## Mg2InNbO6 (space group R3), on the lattice of Mg2LaNbO6
DFT-HSE06 results
calculated smallest direct gap: 4.943 eV